Calculations on a tetragonal CuRhTa(1 0 3) slab (I4mm) with r2SCAN yield a surface energy of 2.5 J/m^2. Calculations on the (100) surface of Cr3Co2SiC (Fd-3m) with r2SCAN yield a surface energy of 2.8 J/m^2. Calculations on the (110) surface of ScNi (Pm-3m) (no spin) with r2SCAN yield a surface energy of 1.4 J/m^2. Calculations on the (211) surface of Os2TaAl (Fm-3m) with r2SCAN yield a surface energy of 3.5 J/m^2. With r2SCAN, we obtain for the (100) surface of Mo4Ni3Si5 (Amm2) (no spin) a surface energy of 1.6 J/m^2. With r2SCAN, we obtain for a trigonal Al2Cr3Ti(01-11) slab (P-3m1) a surface energy of 1.9 J/m^2. With r2SCAN, we obtain for a hexagonal W4HfC5(10-11) slab (P63/mmc) a surface energy of 3.4 J/m^2. Calculations on the (211) surface of FePd2Ga7 (I4/mmm) with r2SCAN yield a surface energy of 1.0 J/m^2. Calculations on the (10-17) surface of CuZr2N3 (R-3m) with r2SCAN yield a surface energy of 1.5 J/m^2. With r2SCAN, we obtain for a trigonal VCr6MnTe12(0001) slab (P312) a surface energy of 0.3 J/m^2. With PBEsol, we obtain for a hexagonal Ni6FeB3(10-11) slab (P63mc) a surface energy of 2.6 J/m^2. With PBEsol, we obtain for the (10-13) surface of Zr3Ta2N4 (P63/mmc) a surface energy of 2.4 J/m^2.